Calculated properties

When ordered Ge0.5Si0.5O2 (#12) (6 GPa) is calculated with PBEsol, the lattice constant a is 8.536 Å, the lattice constant b is 5.545 Å, the lattice constant c is 8.567 Å, the density is 5.396 g/cm³, the mean distance to the nearest neighbour is 1.798 Å and the shortest distance from O to its first shell of neighbours is 1.756 Å.

We ran PBE+U on Au2CoSiO4 (Pc) and found that its lattice constant a is 5.826 Å, its lattice constant b is 6.258 Å, its lattice constant c is 8.636 Å and its β of the conventional cell is 131.5 °.